When an O dopant on a N site (next to 6 W) in W2MoN3 (#187) ((0001)-oriented, in-plane biaxial strain of +2%, 1 of 12 sites doped) is calculated with DFT (PBEsol), the ΔE_sub is 0.18 eV.

When In substituting for Ta (site 1 of 2) in TaN (P63/mmc) (1 in 16) is calculated with DFT (PBE), the ΔE_sub is 4.82 eV.

We ran DFT (PBEsol) on a Sb dopant on a Cd site (site 1 of 2) in ordered Mg0.25Cd0.5Zn0.25O (#156) (1/8 substitution) (remark: doubtful) and found that its ΔE_sub is 0.46 eV.

When Pb substituting for Sr in SrCaTi2O6 (I-42m) (1 in 4) is calculated with DFT (PBEsol) (remark: doubtful: it includes the strain energy of another functional's geometry), the ΔE_sub is 4.31 eV.

We ran MACE-MPA-0 (machine-learned potential) on a P dopant on an O site (site 8 of 8) in ordered Hf0.75Zr0.25O2 (#1) (1/16 substitution) and found that its ΔE_sub is 8.28 eV.

We ran DFT (r2SCAN) on P substituting for Se (site 2 of 2) in Cd3SeTe2 (P3m1) (1 in 6) and found that its ΔE_sub is 2.17 eV.

When a Ga dopant on a B site (next to 1 N) in B2NP (#160) (1/26 substitution) is calculated with DFT (PBE) (remark: doubtful: it includes the strain energy of another functional's geometry), the ΔE_sub is 4.86 eV.

We ran vdW-DF-cx on a Bi dopant on a Si site (site 4 of 5) in Ge7Si5 (#156) (1/15 substitution) (remark: doubtful: it includes the strain energy of another functional's geometry) and found that its ΔE_sub is 1.26 eV.

We ran DFT (PBEsol) on Hg substituting for In in Sc5In2N7 (Immm) (1 in 4) and found that its ΔE_sub is 3.13 eV.

When a P dopant on a Te site (site 4 of 8) in VMo3Te8 (#6) (1/16 substitution) is calculated with PET-OMAD-S (machine-learned potential) (remark: doubtful: it includes the strain energy of another functional's geometry), the ΔE_sub is 0.33 eV.

When a P dopant on a C site (next to 6 Ta) in Ta3TiC4 (#221) (1/16 substitution) is calculated with DFT (PBEsol) (remark: doubtful), the ΔE_sub is 2.36 eV.

When a W dopant on a Mo site in Ti2NbMoN4 (#164) (1/4 substitution) is calculated with DFT (PBE) (remark: doubtful: it includes the strain energy of another functional's geometry), the ΔE_sub is 0.27 eV.